Computed values

InGaTe2 (space group P4/mmm) was studied in PBE, where its density of states within about 0.4 eV of the Fermi level equals 0.419 states/eV per atom.
B replacing C (B_C) in TaVC (space group P3m1) (1 out of 9) was studied in r²SCAN (remark: doubtful: it includes the strain energy of another functional's geometry), where its substitution energy equals 0.9 eV.